Simulation summary

Compound, System, Functional, Remark, Result
reaction HN(CH3)2* → N(CH3)2* + H* on Si-terminated tetragonal MoSi2(112) precovered with 2.4 N(CH3)2 per nm², simulation cell of 1.24 nm² in the surface plane, RPBE//rev-vdW-DF2, -, "forward barrier Ea,fwd, referenced to the adsorbed reactant 1.17 eV; reverse activation barrier from the separately adsorbed products 1.41 eV; transition-state energy relative to that on the clean surface, both referenced to the gas phase 0.51 eV"
elementary step *N2H4 → 2 *NH2 on Rh(111) in the presence of 4.0 preadsorbed NH species per nm², simulation cell of 1.01 nm² in the surface plane, r²SCAN+rVV10//rev-vdW-DF2, the same calculation in rev-vdW-DF2 missed its lab check on clean surfaces' barriers; the slab's lower magnetic state isn't used, "forward barrier Ea,fwd, referenced to the adsorbed reactant 0.49 eV; reverse activation barrier from the separately adsorbed products 1.85 eV; transition-state energy relative to that on the clean surface, both referenced to the gas phase 0.36 eV"
*CH2CHCH2 → *CH2CCH2 + *H over Mo(111), -, optB88-vdW//rev-vdW-DF2, the same calculation in rev-vdW-DF2 missed its lab check, "forward barrier Ea,fwd, referenced to the adsorbed reactant 0.81 eV"
"H loss from cyclo[CH2CH2CH2CH2CH2CH2CHCH]* to the surface, giving cyclo[CH2CH2CH2CHCH2CH2CHCH]* + H*, on Ru(0001)", -, RPBE//rev-vdW-DF2, -, "forward barrier Ea,fwd, referenced to the adsorbed reactant 1.44 eV; ETS relative to the gas-phase reactant 1.13 eV"
*CH3C(C)OH → *CH2C(C)OH + *H over Ir(211), -, rev-vdW-DF2, this method missed its lab check, "forward barrier Ea,fwd, referenced to the adsorbed reactant 0.64 eV"
*CH3CH(CH2)NCHCNC(CH2)CH2 → *CH3CH(CH)NCHCNC(CH2)CH2 + *H over Ni(111), -, rev-vdW-DF2, this method missed its lab check, "forward barrier Ea,fwd, referenced to the adsorbed reactant 0.42 eV"
bond scission in CH2CC* giving CH2* and C2* on C49-TiSi2(021) terminated by Si atoms (lattice constants a < c < b), -, RPBE//rev-vdW-DF2, -, "forward barrier Ea,fwd, referenced to the adsorbed reactant 1.33 eV"
"surface reaction CH3C(CH2)CH3_ads → CH3C(CH2)CH2_ads + H_ads on Al3Sc(111), Al/Sc termination", -, RPBE//rev-vdW-DF2, -, "forward barrier Ea,fwd, referenced to the adsorbed reactant 0.84 eV; ETS relative to the gas-phase reactant 0.91 eV"
reaction CoCp2* → Co(cyclo[CCHCHCHCH])(Cp)* + H* on Co/Si-terminated CoSi(100), -, optB88-vdW//rev-vdW-DF2, the same calculation in rev-vdW-DF2 missed its lab check, "forward barrier Ea,fwd, referenced to the adsorbed reactant 0.24 eV; ETS relative to the gas-phase reactant -1.18 eV"
dissociation of adsorbed Mo(NH)Cl4 into adsorbed Mo(NH)Cl3 and Cl on Mo/N-terminated β-Mo2N(001), -, rev-vdW-DF2, this method missed its lab check, "forward barrier Ea,fwd, referenced to the adsorbed reactant 0.22 eV"
reaction Ni(iPr-amd)2* → Ni(CH3CH(CH2)NC(CH3)NCH(CH3)CH3)(iPr-amd)* + H* on Al/Ni-terminated NiAl(110) precovered with 21.9 Ni per nm², "1.64 nm² cell, iPr-amd: N,N'-diisopropylacetamidinate", optB88-vdW//rev-vdW-DF2, "the same calculation in rev-vdW-DF2 missed its lab check on clean surfaces' barriers; the barrier may be far too high, as the path may not begin at the reactant's lowest pose", "forward barrier Ea,fwd, referenced to the adsorbed reactant 0.95 eV; ETS relative to the gas-phase reactant -2.98 eV"
reaction CH3C(C)OH* → CH3C(C)O* + H* on Ru/Si-terminated CsCl-type RuSi(110), -, r²SCAN+rVV10//rev-vdW-DF2, the same calculation in rev-vdW-DF2 missed its lab check, "forward barrier Ea,fwd, referenced to the adsorbed reactant 0.67 eV"